Calculated properties

* fluorinated m-ZrO₂(-111) with 18.0 F/nm², reaction Zr* + F* + C2H6(g) → Zr(C2H5)* + HF(g) at a top Zr atom (originally bonded to 6 F; already out on the surface, 6.4 Å from its lattice site), in a rebuilt form of the surface, 1.33 nm² cell: HSE06-D3(BJ)//r2SCAN+rVV10 (remark: not checked against measurements; includes a rearrangement of the surface; the surface has many rebuilt forms, and lower ones may exist; the surface is metastable, as it has a lower form) reaction energy of the ligand's uptake 2.42 eV
* amorphous form of GaF₃, reaction Ga(PMe3)* + PMe3(g) → Ga(PMe3)2* at a top Ga atom (originally bonded to 5 F), 1.39 nm² cell: ωB97M-V//r2SCAN+rVV10 (remark: not checked against measurements; a state may be metastable; one site of one small amorphous model) reaction energy of the ligand's uptake -1.76 eV
* YF₃(010) surface with one added formula unit of YF₃, reaction YCl* + F* + HCl(g) → YCl2* + HF(g) at the added Y atom (originally bonded to 6 F), 1.66 nm² cell: HSE06-D3(BJ)//r2SCAN+rVV10 (remark: not checked against measurements) reaction energy of the ligand's uptake 0.21 eV
* NiF₂(110) facet, reaction Ni(py)* + pyridine(g) → Ni(py)2* (py = pyridine) at a top Ni atom (originally bonded to 5 F), 1.20 nm² cell: r2SCAN+rVV10 (remark: not checked against measurements; a state may be metastable) reaction energy of the ligand's uptake -0.43 eV
* bare beta-Ga₂O₃(010), reaction Ga(OiPr)* + iPrOH(g) → Ga(OiPr)2* + H* (on O) at a top Ga atom (originally bonded to 3 O), 1.37 nm² cell: HSE06-D3(BJ)//r2SCAN+rVV10 (remark: not checked against measurements; a state may be metastable; the surface is metastable, as it has a lower form) reaction energy of the ligand's uptake -2.40 eV
* GaN(0001) with three Cl for every four top Ga atoms, reaction Ga(CF3COO)* + Cl* + CF3COOH(g) → Ga(CF3COO)2* + HCl(g) at a top Ga atom (originally bonded to 3 N and 2 Cl), 1.05 nm² cell: RPBE//r2SCAN+rVV10 (remark: not checked against measurements; a state may be metastable; the polar slab has an unscreened field) reaction energy of the ligand's uptake 2.85 eV
* (01-12) CrF₃ at the fivefold site, reaction Cr* + F* + CH4(g) → Cr(CH3)* + HF(g) at a top Cr atom (originally bonded to 5 F), 1.27 nm² cell: HSE06-D3(BJ)//r2SCAN+rVV10 (remark: not checked against measurements) reaction energy of the ligand's uptake 1.91 eV
* BaF₂(111) facet, reaction Ba* + F* + SiCl4(g) → BaCl* + SiFCl3(g) at a top Ba atom (originally bonded to 7 F), 1.48 nm² cell: HSE06-D3(BJ)//r2SCAN+rVV10 (remark: not checked against measurements) reaction energy of the ligand's uptake -0.88 eV
* surface-fluorinated α-Al₂O₃(0001), 10.2 F nm⁻², reaction AlBr2* + F* + SiBr4(g) → AlBr3* + SiFBr3(g) at a top Al atom (originally bonded to 3 F and 3 O), in a rebuilt form of the surface, 1.37 nm² cell: r2SCAN+rVV10 (remark: not checked against measurements; a state may be metastable; the surface has many rebuilt forms, and lower ones may exist) reaction energy of the ligand's uptake 0.16 eV
* amorphous ZrF4, reaction Zr(hfac)3* + F* + Hhfac(g) → Zr(hfac)4* + HF(g) at a top Zr atom (originally bonded to 6 F), 1.39 nm² cell: r2SCAN+rVV10 (remark: not checked against measurements; a state may be metastable; crowded by its periodic images; one site of one small amorphous model) reaction energy of the ligand's uptake 0.96 eV
* amorphous form of HfOF₂, reaction HfI3* + F* + HI(g) → HfI4* + HF(g) at a top Hf atom (originally bonded to 6 F), 1.39 nm² cell: RPBE//r2SCAN+rVV10 (remark: not checked against measurements; a state may be metastable; one site of one small amorphous model) reaction energy of the ligand's uptake 1.27 eV
* ZnF₂(110) facet, reaction Zn(PMe3)* + PMe3(g) → Zn(PMe3)2* at a top Zn atom (originally bonded to 5 F), 1.65 nm² cell: HSE06-D3(BJ)//r2SCAN+rVV10 (remark: not checked against measurements; a state may be metastable) reaction energy of the ligand's uptake -0.03 eV